Computed values

[PBE0] rhombohedral lanthanum aluminium oxide, (Ca(La)–V(O)) defect complex (remark: a level of Ca_La–v_O may be missing): pair binding energy (> 0 is attractive) for Ca(La)^{0} + V(O)^{+2} -> (Ca(La)–V(O))^{+2} = 0.20 eV, pair binding energy (> 0 is attractive) for Ca(La)^{-1} + V(O)^{+2} -> (Ca(La)–V(O))^{+1} = 0.43 eV, pair binding energy (> 0 is attractive) for Ca(La)^{-1} + V(O)^{+1} -> (Ca(La)–V(O))^{0} = 0.15 eV, pair binding energy (> 0 is attractive) for Ca(La)^{-1} + V(O)^{0} -> (Ca(La)–V(O))^{-1} = -0.08 eV